First-principles data

Formula & Symmetry & Functional & Result \\
\hline
Be$_{16}$Pd$_{4}$MgLi$_{3}$ & P-43m, cubic & r2SCAN meta-GGA & calculated density 4.36 g/cc; signed distance to the hull of all other phases (positive above) 9 meV atom⁻¹; E$_{coh}$ 3.78 eV/atom; DOS at the Fermi level 0.25 per eV per atom \\
ordered Hf$_{0.25}$Zr$_{0.75}$N & Pm-3m, cubic & r2SCAN meta-GGA & calculated density 8.84 g/cc; E$_{coh}$ 7.25 eV/atom; DOS at the Fermi level 0.32 per eV per atom \\
NOPF$_{6}$ & P2$_{1}$, monoclinic & r²SCAN+rVV10 & calculated density 2.77 g/cc; signed distance to the hull of all other phases (positive above) -42 meV atom⁻¹; E$_{coh}$ 3.97 eV/atom \\
InCuLiI$_{3}$ & Cmcm, orthorhombic & vdW-DF3-opt2 & calculated density 5.27 g/cc; signed distance to the hull of all other phases (positive above) 39 meV atom⁻¹ \\